Simulation summary

crystal & method & work of separation [J m⁻²] & minimum interfacial distance [Å] & CPD [eV] \\
\hline
Fm-3m Pt(111) on P4/mbm YB4(001), fit 3 & r²SCAN+rVV10 & 4.58 & 2.08 & 2.57 \\